Computed values

formula	case	method	binding energy Eb ((N(O)-V(O))•••• formed from N(O)•• + V(O)••, energy cost of separating the pair) [eV]	binding energy Eb ((N(O)-V(O))• formed from N(O)′ + V(O)••, energy cost of separating the pair) [eV]	binding energy Eb ((N(O)-V(O))× formed from N(O)′ + V(O)•, energy cost of separating the pair) [eV]	binding energy Eb ((N(O)-V(O))′ formed from N(O)′ + V(O)×, energy cost of separating the pair) [eV]
monoclinic ZrO₂	nitrogen-vacancy pair (NO–VO)	PBE0	-0.29	0.80	0.47	0.14